Calculated properties

Within DFT-PBEsol, orthorhombic NbLi3S2Se2 (Cmm2) is found to have a bulk modulus K of 11 GPa.

Within SCAN0, monoclinic HgZnCu4Ge2S2Se6 (Cm) is found to have a calculated min. direct gap of 1.621 eV.

Within MS-B86bl, monoclinic C4H3BrN2 (P21/c) (at 2 GPa) is found to have an electron effective mass of 3.36 m0.

Within BEEF-vdW, monoclinic Sn2Cu2AgAu2 (C2/m) (remark: doubtful: it includes the strain energy of another functional's geometry) is found to have a heat of formation of 0.04 eV/atom.

tetragonal CuCo2Ru2 (I4mm) was studied in DFT-r2SCAN (remark: doubtful), where its cell volume per atom equals 12.2 Å^3/atom.

monoclinic AlIn2TeSe2 (Cm) was studied in r2SCAN+D3(BJ), where its electron effective mass equals 0.16 m0.

tetragonal Mg4CsSbAs2 (P4/mmm) ((100)-plane biaxial strain: +1%) was studied in DFT-r2SCAN, where its cell volume per atom equals 29.4 Å^3/atom.

Within DFT-PBEsol, hexagonal Sn2AuNi3 (P63/mmc) (+1.5% equibiaxial strain in (0001), other strain components zero) is found to have a N(E) within ~0.4 eV of EF of 0.551 states/eV per atom, a total energy per atom referenced to zero strain of 7.377 meV/atom and an average in-plane stress (tensile positive) of 4.752 GPa.